First-principles data

DFT-PBEsol gives the (101) surface of Fe6Co (space group I4/mmm) (8.3 Å thin film) a mean distance to the nearest neighbour of 2.392 Å, a distance between the film's outermost nuclei of 7.775 Å and a shortest distance between two atoms of 2.362 Å.
PET-OMat-S (machine-learned potential) predicts that TiIn3Al4N8 (space group P3m1) has an elastic Debye temperature of 502.6 K.
DFT-HSE06 gives Li2MnTeO6 (space group C2) a volume of 11 Å³/atom.
DFT-HSE06 gives substitutional As on the Si site in CaZn2Si2 (space group I4/mmm) (1 out of 10) a substitution energy of -0.1 eV.
optB88-vdW gives a (110) film of MgYAuCu (ca. 7 Å thick, outermost gold exchanged for palladium) a calculated band gap of 0.0 eV.
PBEsol+D3 predicts that the (11-20) surface of CdAlAsSe (space group R3m) (8.2 Å thin film) has an electron affinity of 3.8 eV.
DFT-HSE06 predicts that the (110) surface of Au3Ag2 (space group I4/mmm) (8.1 Å thin film) has a calculated band gap of 0.0 eV.
DFT-PBEsol gives the neutral O vacancy (3-fold site) in SrAlVO5 (space group C2/c) (32-atom cell, chemical potentials of the pure elements) a formation energy of 4.8 eV.
DFT-r2SCAN predicts that VMoRu (space group P4/nmm) has a density of states within about 0.4 eV of the Fermi level of 0.699 states/eV per atom.
DFT-PBEsol gives the (100) surface of rutile-type chromium dioxide (8.8 Å thin film) a net magnetic moment of 0.7 μB/atom.
DFT-r2SCAN predicts that Ba2SrCaSe3S (space group P1) has a hole mass (harmonic mean over directions) of 0.552 m_e.
DFT (LDA) predicts that substitutional Re on the Hg site in cinnabar (mercury sulfide) (space group P3_221) (1 out of 12) has a net spin moment of the cell of 1 μB and a largest spin moment on one atom of 0.524 μB.